| crystal | symmetry | system | functional | remark | result |
|---|---|---|---|---|---|
| cubic Y2O3 | Ia-3 | F on O's site next to N on O's site, charge +1, spin 1/2, about C1 symmetry, nucleus: O with 4 Y at 2.26 to 2.30 Å, 2.95 Å from the atom with the most spin | HSE06 hybrid DFT | - | ¹⁷O isotropic hyperfine coupling constant -4.45 MHz; ¹⁷O dipolar hyperfine coupling T (A∥ = a_iso + 2T) -3.73 MHz; ¹⁷O CQ -0.62 MHz; nuclear quadrupole coupling asymmetry η 0.07; spin-up minus spin-down electron count in the atom's Voronoi cell 0.021 electrons; s-projected spin magnetization within the atom's PAW sphere 0.001 electrons |
| the gas-phase dissociative electron attachment e⁻ + LaCl2(NEt2) → LaCl(NEt2)⁻ (rearranged) + Cl | - | - | PBE0-D3(BJ)//ωB97X-D3(BJ) | not checked against measurements | thermochemical reaction threshold ΔE(0 K) 4.48 eV |
| SiH3N(CH3)2 adsorbed on Si-terminated Mo3Si(110) precovered with 8.9 Cl per nm² | - | 1.35 nm² cell | r2SCAN+rVV10//rev-vdW-DF2 | the same calculation in rev-vdW-DF2 missed its lab check on clean surfaces; it binds differently on the clean surface | E_ads − E_ads(clean surface), positive if weaker 1.94 eV |
| amorphous In-Ga-Zn oxide (In:Ga:Zn = 4:1:1) | - | In atom (bonded to 5 O; to 6 O without the defect; 2.31 Å from the defect) at an O vacancy (charge 0; the missing O was bonded to 3 In and 2 Zn; nearest metals In at 1.5 Å, In at 2.3 Å, In at 2.4 Å, Zn at 2.4 Å and Zn at 2.5 Å) | r2SCAN meta-GGA | not checked against measurements; a learned potential made the glass; with the core hole its sign may differ | In 1s binding energy shift without final-state effects, relative to the In average in the defect-free film 0.37 eV; initial-state ΔBE(In 1s) vs. the same atom without the defect 0.45 eV |